Calculated properties

[DD-PBE0 on r²SCAN geometries] Mo_i in amorphous SrTiO3, average of the lowest-energy sites of the cells (remark: not checked against measurements; a learned potential made the glass; charge or spin leaves the guest in some cells): (3+/2+) charge transition level above the VBM = 4.01 eV, (2+/+) charge transition level above the VBM = 4.15 eV
[DD-RSH-CAM] HfZrO4 (space group Cmmm), O-site P, Wyckoff site 4g with 1 Hf and 2 Zr neighbors at an average distance of 2.10 Å (remark: an unsure finite-size correction; this method missed its lab check): (7+/5+) charge transition level above the VBM = 3.16 eV, (7+/5+) charge transition level below the CBM = 3.36 eV
[r²SCAN+rVV10] Ta substituting for S in free-standing monolayer 2H-MoS2 (remark: such values missed their lab check): (+/0) charge transition level above the VBM = 1.02 eV, (+/0) charge transition level below the CBM = 0.75 eV, (+1/0) charge transition level relative to the vacuum level = -5.14 eV, (0/-) charge transition level above the VBM = 1.94 eV, (0/-) charge transition level below the CBM = -0.17 eV, (0/-1) charge transition level relative to the vacuum level = -4.22 eV
[HISS] monoclinic HfO2 (space group P21/c), Nb on Hf's site next to interstitial H, net spin 1 μB at charge -1 and 2 μB at charge -2, in a metastable form at charge -1 (remark: the pair isn't bound at some charges; this method missed its lab check): (-/2-) charge transition level above the VBM = 5.25 eV, (-/2-) charge transition level below the CBM = 1.32 eV
[r²SCAN with HSE06 band edges] InAl7N8 (space group Cm), Mn in an interstitial position, alloy with ordered site occupancies (remark: a lower state may be missing; less sure for a partly filled d or f shell; an unsure finite-size correction; the host's gap may be too narrow): (3+/2+) charge transition level above the VBM = 0.69 eV, (3+/2+) charge transition level below the CBM = 3.84 eV
[DD-PBE0 on r²SCAN geometries] Sb_i in amorphous La2O3, average of the lowest-energy sites of the cells (remark: not checked against measurements; a learned potential made the glass; this method may prefer other sites; charge or spin leaves the guest in some cells; an electronic state is unsure; a charge between them is left out, as it didn't stay on the guest): (5+/3+) charge transition level above the VBM = 1.56 eV
[DD-PBE0 on r²SCAN geometries] Sn_i in amorphous LaAlO3, average of the lowest-energy sites of the cells (remark: not checked against measurements; a learned potential made the glass): (4+/2+) charge transition level above the VBM = 2.94 eV, (2+/+) charge transition level above the VBM = 4.16 eV, (+/0) charge transition level above the VBM = 4.25 eV
[DD-PBE0 on r²SCAN geometries] Ni_i in amorphous Ga2O3, average of the lowest-energy sites of the cells (remark: not checked against measurements; a learned potential made the glass): (3+/2+) charge transition level above the VBM = 0.84 eV
[r²SCAN+rVV10] Hf adsorbed on free-standing monolayer 1T-HfS2 (remark: such values missed their lab check): (2+/+) charge transition level above the VBM = 0.70 eV, (2+/+) charge transition level below the CBM = 0.93 eV, (+2/+1) charge transition level relative to the vacuum level = -6.01 eV, (+/0) charge transition level above the VBM = 1.09 eV, (+/0) charge transition level below the CBM = 0.54 eV, (+1/0) charge transition level relative to the vacuum level = -5.62 eV
[DD-r²SCAN] Cu2O (space group Pn-3m), Zn on Cu's site next to Zn on Cu's site, in its lowest form at each charge (remark: not checked against measurements): (+/0) charge transition level above the VBM = 0.63 eV, shift per unit pressure of the (+1/0) defect level measured from the valence band edge, ET − EV = -5 meV/GPa, pressure coefficient of the depth of the (+1/0) charge transition level below the conduction band edge = 26 meV/GPa
[HSE06 hybrid DFT] ceria (CeO2) (space group Fm-3m), Ru on Ce's site (remark: less sure for a partly filled d or f shell; r2SCAN misplaces the host's 4f levels; a charge may not be stable; the host's gap may be too narrow): (4+/3+) charge transition level above the VBM = 0.19 eV, (4+/3+) charge transition level below the CBM = 3.44 eV, (-/2-) charge transition level above the VBM = 3.11 eV, (-/2-) charge transition level below the CBM = 0.52 eV
[DD-RSH-CAM] Ge4Se3S (space group P-1), Mg in an interstitial position, alloy with ordered site occupancies (remark: a lower state may be missing; the guest may have taken a host atom's site; this method missed its lab check): (2+/0) charge transition level above the VBM = 0.83 eV, (2+/0) charge transition level below the CBM = 0.58 eV
[r2SCAN meta-GGA] anatase TiO2 (space group I41/amd), Ti-site Ge, net spin moment: 1 μB for charge +1, 0 μB for charge 0 (remark: one charge would lose its carrier to a band; the host itself traps this carrier about as well; this method missed its lab check): (+/0) charge transition level above the VBM = -0.02 eV, (+/0) charge transition level below the CBM = 2.54 eV
[HSE06 hybrid DFT] cubic Sc2O3 (space group Ia-3), Sc-site Mg adjacent to Sc-site Zr, ground-state structure at each charge state q (remark: the pair may not be bound; not checked against measurements): (0/2-) charge transition level above the VBM = 5.42 eV, shift per unit pressure of the (0/-2) defect level measured from the valence band edge, ET − EV = 18 meV/GPa, pressure coefficient of the depth of the (0/-2) charge transition level below the conduction band edge = -10 meV/GPa
[DD-RSH-CAM] rhombohedral BaTiO3, Ba-site Cd (remark: the carriers may be the host's own; a charge may not be stable): (4+/2+) charge transition level above the VBM = 1.37 eV, (4+/2+) charge transition level below the CBM = 3.83 eV, (2+/0) charge transition level above the VBM = 1.61 eV, (2+/0) charge transition level below the CBM = 3.58 eV
[HSE06 hybrid DFT] α-TeO2 (space group P41212), Ca on Te's site (remark: the host's gap may be too narrow): (0/2-) charge transition level above the VBM = 1.20 eV, (0/2-) charge transition level below the CBM = 3.00 eV
[DD-RSH-CAM + a hydrogenic model with r²SCAN's band mass] BiSbTe3 (space group P2/m), Bi-site Li, alloy with ordered site occupancies (remark: an unsure finite-size correction; spin-orbit coupling matters here, and is left out; this method missed its lab check): (0/-) charge transition level above the VBM = 0.00 eV, (0/-) charge transition level below the CBM = 0.47 eV, (-/2-) charge transition level above the VBM = 0.00 eV, (-/2-) charge transition level below the CBM = 0.47 eV
[DD-RSH-CAM] alpha-Ga2O3 (space group R-3c), O-site Se (remark: the host's gap may be too wide): (5+/4+) charge transition level above the VBM = 2.19 eV, (5+/4+) charge transition level below the CBM = 3.70 eV, (4+/0) charge transition level above the VBM = 3.03 eV, (4+/0) charge transition level below the CBM = 2.86 eV
[HSE06 hybrid DFT] zinc blende GaAs, antisite As on the Ga sublattice adjacent to H in an interstitial position, net magnetization 0 μB (q = +1), 1 μB (q = 0), metastable geometry for q = +1 (remark: one charge is never the lowest (negative U)): (+/0) charge transition level above the VBM = 0.65 eV, (+/0) charge transition level below the CBM = 0.70 eV
[HSE06 hybrid DFT] cubic Y2O3 (space group Ia-3), Sb on Y's site, on the Y site with 6 O neighbours at a mean 2.28 Å, net spin 0 μB at charge -2 and 1 μB at charge -3 (remark: it has rearranged away from the named sites; one charge is never the lowest (negative U); the host itself traps this carrier about as well): (2-/3-) charge transition level above the VBM = 5.48 eV, (2-/3-) charge transition level below the CBM = 0.18 eV
[r2SCAN meta-GGA] B1 MgO, Mg-site Os, net spin moment: 3 μB for charge +3, 2 μB for charge +2 (remark: this method missed its lab check): (3+/2+) charge transition level above the VBM = 0.82 eV, (3+/2+) charge transition level below the CBM = 4.87 eV
[HSE06 hybrid DFT] B4 ZnO, Zn-site Ru (remark: less sure for a partly filled d or f shell; the host's gap may be too narrow): (2+/+) charge transition level above the VBM = 1.81 eV, (2+/+) charge transition level below the CBM = 0.73 eV
[DD-r²SCAN] wurtzite BeO (space group P63mc), Be-site B, net magnetization 0 μB (q = -3), 1 μB (q = -4), metastable geometry for q = -3 (remark: the same atoms are lower as another defect; an unsure charge correction): (3-/4-) charge transition level above the VBM = 9.51 eV, (3-/4-) charge transition level below the CBM = 2.20 eV
[DD-r²SCAN] monoclinic ZrO2 (space group P21/c), Se on O's site, on the O site with 4 Zr neighbours at a mean 2.21 Å, net spin 0 μB at charge +6 and 1 μB at charge +5, in a metastable form at charge +6 (remark: it has rearranged away from the named sites; one charge is never the lowest (negative U); an unsure charge correction): (6+/5+) charge transition level above the VBM = 1.19 eV, (6+/5+) charge transition level below the CBM = 4.82 eV
[dielectric-dependent range-separated hybrid r²SCAN] vanadium occupying one W lattice site in 2H-WSe2 (free-standing monolayer, εxx = εyy = +4%) (remark: a charge is only barely stable; such values missed their lab check): (+/0) charge transition level above the VBM = 0.10 eV, (+/0) charge transition level below the CBM = 1.85 eV, (+1/0) charge transition level relative to the vacuum level = -5.74 eV
[DD-RSH-CAM] Pb2ZrTiO6 (space group R3m), Zr-site Ru (remark: less sure for a partly filled d or f shell): (-/2-) charge transition level above the VBM = 2.50 eV, (-/2-) charge transition level below the CBM = 1.92 eV
[dielectric-dependent range-separated hybrid r²SCAN] Hf_N in free-standing monolayer h-BN (remark: a charge is only barely stable; such values missed their lab check): (2+/+) charge transition level above the VBM = 0.09 eV, (+2/+1) charge transition level relative to the vacuum level = -7.75 eV
[DD-RSH-CAM] Ge4SeS3 (space group P-1), C in an interstitial position, alloy with ordered site occupancies (remark: a lower state may be missing; this method missed its lab check): (0/2-) charge transition level above the VBM = 0.63 eV, (0/2-) charge transition level below the CBM = 0.94 eV
[DD-r²SCAN] Si-I, Au substitutional adjacent to O in an interstitial position, ground-state structure at each charge state q: (+/0) charge transition level above the VBM = 0.27 eV, shift per unit pressure of the (+1/0) defect level measured from the valence band edge, ET − EV = 1 meV/GPa, pressure coefficient of the depth of the (+1/0) charge transition level below the conduction band edge = -18 meV/GPa
[DD-r²SCAN] InGaZnO4 (space group P2/m), Li on Zn's site next to Si on Ga's site, with its cations ordered, net spin 1 μB at charge +1 and 0 μB at charge 0: (+/0) charge transition level above the VBM = 1.09 eV, (+/0) charge transition level below the CBM = 3.00 eV
[DD-r²SCAN] zircon-type HfSiO4, O-site F adjacent to antisite Si on the Hf sublattice, ground-state structure at each charge state q (remark: not checked against measurements): (0/-) charge transition level above the VBM = 6.23 eV, shift per unit pressure of the (0/-1) defect level measured from the valence band edge, ET − EV = 41 meV/GPa, pressure coefficient of the depth of the (0/-1) charge transition level below the conduction band edge = -17 meV/GPa
[DD-r²SCAN] beta-Si3N4 (space group P63/m), C on Si's site next to C on Si's site, net spin 1 μB at charge +1 and 0 μB at charge 0, in a metastable form at charge +1 (remark: the pair isn't bound at some charges): (+/0) charge transition level above the VBM = 1.33 eV, (+/0) charge transition level below the CBM = 5.63 eV